Simulation summary

Th2NiRu [Fm-3m, No. 225] | r2SCAN meta-GGA | theoretical density: 11.89 g/cm³ | decomposition energy (negative if stable): 234 meV atom⁻¹ | cohesive energy: 5.96 eV per atom | Fermi-level density of states: 0.91 per eV per atom
Zr2Al3 [Cmmm, No. 65] | r2SCAN meta-GGA | theoretical density: 4.73 g/cm³ | cohesive energy: 4.94 eV per atom | Fermi-level density of states: 0.505 per eV per atom; vs measured: Zr2Al3 (Fdd2): density 4.7 g/cm³ (X-ray density)